Calculated properties

formula, space group, functional, result
CoLa2CaBa, P4/mmm, r²SCAN, nearest-neighbour La–Co distance 2.76 angstrom; nearest-neighbour Ca–Co distance 3.01 angstrom; nearest-neighbour Ba–Ca distance 3.90 angstrom
vanadium tetrafluoride (VF4), P2_1/c, r2SCAN+U+rVV10, nearest-neighbour V–F distance 1.73 angstrom
Cs3Cu2SnBr9, P-3m1, r2SCAN+rVV10, nearest-neighbour Cu–Br distance 2.54 angstrom; nearest-neighbour Sn–Br distance 2.73 angstrom; nearest-neighbour Cs–Br distance 3.70 angstrom
Sn4InMg, P2_1/c, r²SCAN, nearest-neighbour Mg–Sn distance 3.08 angstrom; nearest-neighbour In–Sn distance 3.15 angstrom; NN Sn–Sn separation 3.15 angstrom
TiRhPt6, P4/mmm, r²SCAN, NN Pt–Pt separation 2.74 angstrom; nearest-neighbour Ti–Pt distance 2.76 angstrom; nearest-neighbour Rh–Pt distance 2.77 angstrom
GaZr2Sb3, P-4m2, r²SCAN, nearest-neighbour Ga–Sb distance 2.78 angstrom; nearest-neighbour Zr–Sb distance 2.99 angstrom
AmCrO6, C2, r2SCAN+rVV10, nearest-neighbour Cr–O distance 1.64 angstrom; nearest-neighbour Am–O distance 1.73 angstrom
Cu5F8, C2/m, r²SCAN, nearest-neighbour Cu–F distance 1.93 angstrom
C10H40Mn2N10S6Sn2, P-1, r2SCAN+rVV10, nearest-neighbour N–H distance 1.02 angstrom; nearest-neighbour H–C distance 1.09 angstrom; nearest-neighbour N–Mn distance 2.26 angstrom; nearest-neighbour Sn–S distance 2.35 angstrom
V2KRb2F7, I4/mmm, r2SCAN+U, nearest-neighbour V–F distance 2.07 angstrom; nearest-neighbour Rb–F distance 2.80 angstrom; nearest-neighbour K–F distance 2.90 angstrom
K2NdAcO4, P2/m, r²SCAN, nearest-neighbour Nd–O distance 2.42 angstrom; nearest-neighbour Ac–O distance 2.52 angstrom; nearest-neighbour K–O distance 2.84 angstrom
ReSbOF10, Cmmm, r2SCAN+rVV10, nearest-neighbour Re–O distance 1.65 angstrom; nearest-neighbour Re–F distance 1.81 angstrom; nearest-neighbour Sb–F distance 1.87 angstrom
CrV2Te3Se, Cm, r²SCAN, nearest-neighbour V–Se distance 2.62 angstrom; nearest-neighbour Cr–Se distance 2.67 angstrom; nearest-neighbour Cr–Te distance 2.70 angstrom; nearest-neighbour V–Te distance 2.73 angstrom
CsAgRhF6, P312, r²SCAN, nearest-neighbour Rh–F distance 1.93 angstrom; nearest-neighbour Ag–F distance 2.42 angstrom; nearest-neighbour Cs–F distance 2.99 angstrom
CsTh2(PO4)3, C2/c, r²SCAN, nearest-neighbour P–O distance 1.52 angstrom; nearest-neighbour Th–O distance 2.38 angstrom; nearest-neighbour Cs–O distance 2.97 angstrom
olivine-type ScLiSiO4, -, r²SCAN, nearest-neighbour Si–O distance 1.60 angstrom; nearest-neighbour Sc–O distance 2.06 angstrom; nearest-neighbour Li–O distance 2.14 angstrom